First-principles data

- 4H-carborundum (P6$_{3}$mc, hexagonal), Cr-for-Si substitution, 4H polytype, charge -1, spin 3/2, on the quasi-cubic site of Si, about Cs symmetry, nucleus: Si with 4 C at 1.86 to 1.90 Å, 3.05 Å from the atom with the most spin, mean of 2 alike: PBEsol on HSE06 geometries integrated spin magnetization in the atom's Voronoi volume 0.009 electrons